Task: estimate the RPA@r2SCAN result for MgCu₂B₂ (#139).
Answer: formation energy 0.12 eV per atom

Task: estimate the r2SCAN+rVV10 result for SnGeO₂ (#7).
Answer: highest zone-centre vibration of the computed cell 571.1 cm⁻¹ and energy of mixing from GeO and SnO in the Pca21 structure -12.20 meV/atom

Q: What does CAM-B3LYP give for AuCuAl₂Se₄ (#82)?
A: The computed band gap is 4.44 eV.

Q: What does N12 give for Mg₃ZnO₄ (#221) (+2% biaxial strain in the (001) plane, other dimensions held)?
A: The computed smallest direct gap is 3.460 eV.

Task: estimate the PET-MAD-S 1.6+D3(BJ) (machine-learned potential) result for MgPbPAs (#24).
Answer: volume 27.4 Å³ per atom

Q: What does WC give for Mg₂RuGa₃ (#166)?
A: The formation energy is -0.31 eV per atom.

Q: What does PET-OMat-S+D3(BJ) (machine-learned potential) give for K₄SnGeSe₂Te₂ (#6) (remark: without LO-TO splitting)?
A: The highest zone-center phonon frequency is 248 cm⁻¹.

Task: estimate the DFT-HSE06 result for InCdGaF₆ (#149) (+2.4% biaxial strain in the (0001) plane).
Answer: computed smallest direct gap 3.810 eV

Q: What does r2SCAN+rVV10 give for CaY₂GeO₆ (#148)?
A: The mean electron effective mass is 0.55 electron masses.

Q: What does PET-OMat-S (machine-learned potential) give for TlBiTe₂ (#160)?
A: The volume is 36.8 Å³ per atom.

Task: estimate the DFT-PBEsol result for In₃GaPAs₃ (#160).
Answer: bulk modulus 60 GPa

Q: What does DFT-HSE06 give for RuNiGe (P4/nmm)?
A: The net magnetic moment is 0.61 μB per atom.